Computed values

perovskite SrHfO3 with 1 Mg substituting for Hf and 1 O vacancy per 8 formula units, lowest arrangement found, stress-free, space group P1, pseudocubic axes a ≤ b ≤ c; PBEsol on r2SCAN+rVV10 geometries (remark: not checked against measurements); mean Born effective charge Z*_aa of Mg: 1.78 e; mean magnesium dynamical effective charge along the b axis: 2.45 e; site-averaged BEC of Mg along c: 2.46 e; mean Born effective charge Z*_aa of O: -2.57 e; mean oxygen dynamical effective charge along the b axis: -2.63 e; site-averaged BEC of O along c: -2.64 e
CO-covered Si-terminated TaSi2(10-12), 1.53 nm² cell; r2SCAN+rVV10//rev-vdW-DF2 (remark: not checked against measurements; lies above a mixture of thinner and denser layers in rev-vdW-DF2); average E_ads at 7.9 adsorbates/nm², negative for exothermic adsorption: -1.05 eV
transformation of Hf(OH)3(OHfF(OH)2) into P(O)(OH)2(OHfF(OH)2) by aqueous H3PO4 with Hf(OH)4 as the by-product, undissociated molecules at 1 mol/L in pure water, no explicit solvent; PBE0-D3(BJ)/SMD//B3LYP-D4 (remark: checked against only a few measurements); reaction Gibbs energy Δ_rG at 25 °C: -13.7 kJ mol⁻¹
wurtzite GaN [P63mc], interstitial W, in the growth that favours it most, with chemical potentials relative to the elements of 0 eV for W; r2SCAN with HSE06 band edges (remark: a lower state may be missing; not checked against measurements); defect formation energy of the +2 charge state for E_F at the valence band edge: 5.15 eV; defect formation energy of the +1 charge state for E_F at the valence band edge: 7.91 eV; defect formation energy of the 0 charge state for E_F at the valence band edge: 10.48 eV; energy of defect formation with the Fermi level at the gap centre: 8.37 eV
WCl2* on Si-terminated t-WSi2(112); rev-vdW-DF2; minimum adsorbate–surface W–Si distance: 2.48 Å; minimum W-W bond length between adsorbate and surface: 3.18 Å; minimum adsorbate–surface Cl–Si distance: 2.22 Å; longest intra-adsorbate W-Cl bond length: 2.65 Å
Si(100) 2×1 with both atoms of every dimer bearing one H, etch step (*Si)SiF3 + H2O2(g) → *Si(OH) + SiF3(OH)(g) (H2O2 breaking the last Si-Si back bond; once the site has reacted with 2 HF), 1.18 nm² cell; r2SCAN+rVV10; d(Si–O) of the new bond in the product: 1.67 Å
wurtzite AlN [P6_3mc], vacancy on the N sublattice (V_{N}), charge 0, spin 1/2, about Cs symmetry, nucleus: Al with 3 N at 1.88 to 1.90 Å, with the most spin; r2SCAN on HSE06 geometries; ²⁷Al quadrupolar coupling constant: 8.03 MHz; net unpaired spin inside the atomic Voronoi polyhedron: 0.173 electrons
InGaZnO4 [P2/m], Zn antisite on the Ga site next to a N-on-O substitution (Zn_{Ga}–N_{O}), Ga and Zn ordered in rows, charge +1, spin 1/2, on the O site with 2 Ga and 2 Zn at a mean 1.99 Å, about Cs symmetry, nucleus: Zn with 4 O at 1.98 to 2.20 Å and 1 N at 2.20 Å, 2.2 Å from the atom with the most spin, mean of 2 alike; PBEsol on HSE06 geometries (remark: this charge is never the stable one; the isotropic part lacks core polarization); isotropic hyperfine coupling constant of ⁶⁷Zn: 14.5 MHz; axial component (A∥ − A_iso)/2 of the ⁶⁷Zn hyperfine tensor: 4.41 MHz